Calculated properties

Compound & System & Method & Remark & Apparent activation energy relative to the separated neutral site and gas-phase HF [eV] \\
\hline
a regular Ga-O bond near the interface of SiO2 on the polar faces of GaN & 0.0 Å into the GaN from interface 1, the Ga face, (0001), of GaN against SiO2, total charge 0, reaction: among the atoms of Ga-O + HF, a step that breaks Ga-O, Ga-F and O-H and forms Ga-F, Ga-O and O-H & r2SCAN+rVV10 & one path at one site in one model; a more direct path may be much lower; may include a change elsewhere in the stack; not checked against measurements & -0.81 \\